Simulation summary

a-In-Ga-O (cation ratio In:Ga = 1:5), O atom (bonded to 3 Ga; 3.75 Å from the defect) at interstitial H (charge +1; as a hydroxyl; nearest metals Ga at 2.5 Å, In at 2.6 Å, Ga at 2.6 Å, In at 2.6 Å and Ga at 2.7 Å) by LAK on r2SCAN geometries (remark: such values missed their lab check; a learned potential made the glass) => ¹⁷O quadrupole coupling constant (C_Q) 4.06 MHz
4H-carborundum, complex formed by a Mg substitutional on Si and a Ti substitutional on Si, 4H polytype, charge 0, spin 1, on the quasi-cubic site of Si and the quasi-cubic site of Si, about C1 symmetry, nucleus: Si with 4 C at 1.86 to 1.88 Å, 1.86 Å from the atom with the most spin by PBEsol on HSE06 geometries (remark: the ground state is unsure; the isotropic part lacks core polarization) => Si-29 contact hyperfine constant 8.26 MHz, ²⁹Si anisotropic hyperfine parameter b (with A∥ = a + 2b) -0.33 MHz
clean (-111) face of ZrO2 in the monoclinic phase, surface Zr atom (bonded to 6 O, and to N of the adsorbate; 1.3 Å below the adsorbate-free surface's top heavy atom) beside intact adsorbed SiH2(NEt2)2, adsorbed at a surface density of 0.75 × 10¹⁴ per cm² by r2SCAN on r2SCAN+rVV10 geometries => Bader effective charge of zirconium in the ground state 2.64 e, Bader charge of Zr with the core hole (hole charge included) 2.65 e
antipolar orthorhombic (Pbca) ZrO2 with Sn on 6.25% of the cation sites, clamped to the polar phase's (111) plane at -2% biaxial strain, in its own lowest orientation, one quasi-random Zr30Sn2O64 cell by r2SCAN (remark: not checked against measurements) => total energy relative to the ferroelectric orthorhombic (Pca2_1) film -18.6 meV per formula unit
aqueous equilibrium [Cu(C10H12N2O8)]²⁻ + H2O ⇌ [Cu(C10H12N2O8)(OH)]³⁻ + H⁺, ligand, in any protonation state: ethylenediaminetetraacetate by PBE0-D3(BJ)/SMD//B3LYP-D4 with 12 explicit outer waters (remark: the same calculation in ωB97M-V/SMD missed its lab check; the method's mean absolute error on like measurements is 2.2 log units) => negative base-10 logarithm of the acid dissociation constant at 25 °C 9.0
amorphous In-Ga-Zn oxide (In:Ga:Zn = 3:2:1), O atom (of a hydroxyl; neighbours Ga at 1.99 Å (which has 5 O), In at 2.25 Å (6 O), In at 2.28 Å (6 O); H at 1.008 Å; 1.01 Å from the defect) at interstitial H (charge +1; as a hydroxyl; nearest metals In at 2.6 Å, In at 2.6 Å, Ga at 2.6 Å, Ga at 2.7 Å and In at 3.0 Å), 1 eV broadening, energy scale calibrated to ZnO's measured peak by r2SCAN with half a core hole (remark: not checked against measurements; a learned potential made the glass) => maximum cross-section σ_max of the 1st of 2 O K-edge absorption peaks 0.80 Mb, maximum cross-section σ_max of O K-edge absorption peak 2 of 2 1.61 Mb
O vacancy near the interface of Hf0.5Zr0.5O2/SiO2 on Si(001), 2.2 Å into the amorphous SiO2 from interface 4, the lower (001) face of Si against SiO2, at a site bonded to 2 Si, Fermi level at the VBM of Si, against O2 molecules by HSE06 (remark: one site in one model; not checked against measurements) => ΔEf, charge state +1 5.50 eV, ΔEf, charge state 0 5.11 eV
diamond cubic Si (space group Fd-3m), Zn on Si's site next to interstitial Si, net spin 0 μB at charge +2 and 1 μB at charge +1 by HSE06 (remark: it has rearranged away from the named sites; such barriers missed their lab check, and real ones can be far lower) => Eb,p (classical, CC diagram, q = +1 before capture) 1.85 eV, Marcus barrier height for hole trapping at the defect with charge +1 2.19 eV
bilayer of a-SiO2 on top of a-InGaZnO4, O atom (bonded to 1 Si at 1.59 Å and 1 Zn at 1.88 Å with an angle of 134°; 1.7 Å from the defect's centre; 0.7 Å into the amorphous InGaZnO4 from the interface) at interstitial H (charge +1; 2.5 Å into the amorphous InGaZnO4 from the interface) in a stack by r2SCAN ΔSCF on HSE06 geometries (remark: atoms' shifts narrowly missed their lab check; one small model of the interface) => O 1s XPS peak shift toward higher binding energy from the average position inside the amorphous InGaZnO4 before the defect is introduced 0.57 eV
a-In-Ga-O (cation ratio In:Ga = 1:2), O atom (bonded to 1 In and 2 Ga at 1.88 to 2.06 Å), quenched structure 8, no defects by r2SCAN (remark: such values missed their lab check; a learned potential made the glass) => ¹⁷O quadrupole coupling constant (C_Q) 5.73 MHz, electric field gradient asymmetry parameter 0.42
gaseous SiMe2F2, name: difluorodimethylsilane by binary-encounter-Bethe (BEB) theory on G0W0 levels//ωB97X-D3(BJ) (remark: not checked against measurements) => total EI cross section (12 eV) 0.0232 Å², total EI cross section (15 eV) 0.397 Å², total EI cross section (20 eV) 2.45 Å², total EI cross section (30 eV) 6.02 Å², total EI cross section (50 eV) 9.38 Å², total EI cross section (70 eV) 10.4 Å²
β-trisilicon tetranitride (space group P63/m), complex formed by a C substitutional on Si and a Hf substitutional on Si, charge 0, atom: C with 3 N at 1.35 to 1.40 Å, part of the defect by r2SCAN ΔSCF (remark: such values missed their lab check; less sure, as charge may have moved towards the hole) => C 1s binding energy minus that of carbon substituting for silicon in charge state 0 -0.58 eV, final-state component of the C 1s CLS (vs. C_Si with q = 0) -0.16 eV
a single W adatom on Ru(0001) with Au in a quarter of its top layer by RPBE (remark: the same calculation in r2SCAN+rVV10 missed its lab check on metal adatoms; the added element's arrangement is assumed) => Ead, free-atom reference (negative for exothermic adsorption) -6.406 eV
a-In-Zn-O (cation ratio In:Zn = 2:1), hydroxyl's H at interstitial H (charge +1) by HSE06 on r2SCAN geometries (remark: such values missed their lab check, which had only other elements; a learned potential made the glass; some sites aren't minima in HSE06; some sites include a lasting rearrangement of the glass) => mean abs(C_Q) of ²H over 10 sites where the attached O is coordinated by 3 In 0.242 MHz, absolute ²H quadrupole coupling constant C_Q, averaged over the 3 sites where the attached O is coordinated by 1 In and 1 Zn 0.268 MHz, absolute ²H quadrupole coupling constant C_Q, averaged over the 4 sites where the attached O is coordinated by 1 In and 2 Zn 0.245 MHz
CuCl adsorbed on Al/Cu-terminated θ-CuAl2(101) by r2SCAN+rVV10//rev-vdW-DF2 (remark: the same calculation in rev-vdW-DF2 missed its lab check on binding energies) => ΔG of adsorption at 200 °C and a pressure of 10 Pa, harmonic adsorbate model -2.82 eV, ΔG of adsorption at 300 °C and a pressure of 10 Pa, harmonic adsorbate model -2.58 eV, ΔG of adsorption at 400 °C and a pressure of 10 Pa, harmonic adsorbate model -2.35 eV
bixbyite indium sesquioxide (space group Ia-3), complex formed by a Mg substitutional on In and a Zr substitutional on In, most favourable atomic arrangement for each defect charge by DD-r2SCAN (remark: the supercell may bias an open shell's anisotropy; not checked against measurements) => lowest of the three principal elastic dipole components, charge +1, Fermi level pinned to the VBM (positive = lattice dilation) -5.3 eV, intermediate principal double-force moment of the defect (elastic dipole, positive = expansive), charge +1, Fermi level at the top of the valence band -4.3 eV, largest elastic dipole eigenvalue at charge +1, Fermi energy at the valence-band maximum (positive if the lattice expands) -1.6 eV
C-type scandium(III) oxide, Al substitutional on Sc, on Sc bonded to 6 O at 2.12 Å on average, magnetization 1 μB per cell at charge +1 and 0 μB per cell at charge 0, not the lowest-energy form at charge 0 by HSE06 (remark: such values missed their lab check) => effective phonon energy at charge +1, +1/0 configuration coordinate 38 meV, relaxation energy in charge state 0, from the equilibrium geometry of charge state +1 1.40 eV, Huang–Rhys factor in charge state 0, starting from the geometry of charge state +1 32, effective phonon energy at charge 0, +1/0 configuration coordinate 39 meV, emission FWHM at 0 K for electron capture in charge state +1 0.58 eV
chlorinated monoclinic HfO2(-111), with 9.2 Cl per nm², reaction Hf(OH)3* + Cl* → Hf vacancy + HfCl(OH)3(g) at a top Hf atom (originally bonded to 4 O and 3 Cl), 1.31 nm² cell by r2SCAN+rVV10 (remark: not checked against measurements; a state may be metastable; includes the strain of a crowded layer; may include a rearrangement of the surface) => desorption energy of the volatile etch product 3.88 eV
reaction Ir(EtCp)(chd)* → Ir(EtCp)* + chd* on Ir(100), chd: 1,3-cyclohexadiene by harmonic transition-state theory on r2SCAN+rVV10//rev-vdW-DF2 (remark: the same calculation in rev-vdW-DF2 missed its lab check on barriers; an adsorbed state has a lower form, perhaps behind a barrier; a much lower path may exist; DFT didn't follow the whole path) => log10 k_fwd (s⁻¹) at 200 °C -14.5, log10 k_fwd (s⁻¹) at 300 °C -9.8, log10 k_fwd (s⁻¹) at 400 °C -6.5
one Xe atom on free-standing monolayer h-BN with a 16-atom hole (four rings, fused as in pyrene) whose 10 rim atoms each carry one H, the two faces of the relaxed defect are inequivalent, one labelled upper by rev-vdW-DF2 on r2SCAN+rVV10 geometries (remark: r2SCAN+rVV10 missed its lab check on the few such cases measured; partly strain, at r2SCAN+rVV10's lattice constant; only a gas that has settled in a well meets a barrier) => permeation transition-state energy relative to the gas phase -0.091 eV
low-density SiO2 glass, one NO molecule, at the minimum-energy site of one simulation cell, centre 3.17 Å from the closest atom of the guest-free glass, closest contact N···O = 2.97 Å by PBE0-D3(BJ) on r2SCAN+rVV10 geometries (remark: not checked against measurements; the glass is a bond-switching model; the search can miss sites where the gas takes an electron or reacts) => incorporation energy relative to the isolated gas species (negative if bound) -0.26 eV
AlAs (aluminium arsenide), missing Al atom, μ_tot(q = -1) = 2 μB, μ_tot(q = -2) = 1 μB by HSE06 (remark: the spin is unsure) => (-1/-2) CTL above the VBM 1.04 eV, (-1/-2) CTL below the CBM 1.04 eV
Sb2Te3 (antimony tritelluride), Te recoil, tetradymite structure, site with 3 Sb neighbours, 140 atoms, T = 0 K, r2SCAN+rVV10 lattice, knock-on along [-1 0.34 0.66 -0.45] at 100° to the closest bond direction, path passing 1.7 Å from the Te atom 3.5 Å ahead, one run, E_PKA = 17.2 eV by PBEsol on r2SCAN geometries (remark: not checked against measurements) => excess energy of the relaxed damaged cell over the undamaged cell 2.41 eV
zinc-blende SiGe, Ta substitutional on Si, an ordered alloy, charge -1, spin 1, about Td symmetry, nucleus: Ta with 4 Ge at 2.52 Å, part of the defect and with the most spin by DD-PBE0 on HSE06 geometries (remark: transition-metal guests' couplings missed their lab check; much of the isotropic part may be the PAW potential's error; the PAW potential made test molecules' isotropic parts too large; the orbital term is left out, and may be large; the isotropic part lacks core polarization) => isotropic hyperfine interaction parameter for tantalum-181 -122 MHz